DFT results

Si0.0625Ge0.90625Sn0.03125/Si on a (110) Si0.5Ge0.5 substrate by HSE06 with spin–orbit coupling => conduction band discontinuity ΔEc (positive if higher in the second layer) -0.342 eV, valence band discontinuity ΔEv (positive if higher in the first layer) 0.824 eV, calculated Eg(first layer) 0.493 eV, calculated Eg(second layer) 0.975 eV
P-421c Pd4S(100)/P63/mcm Zr5Si3(10-10) interface by r²SCAN+rVV10 => interfacial work of separation 4.82 J/m2, minimum interfacial distance 2.33 Å, contact potential difference 1.41 eV
TiNBr/InSe bilayer by r²SCAN+rVV10 with HSE06 band edges (remark: this method failed a lab check: barrier for holes) => valence band discontinuity ΔEv (positive if higher in the bottom layer) 0.471 eV
Lu/SiGe(001) interface by r²SCAN => specific interfacial energy -2.91 J/m2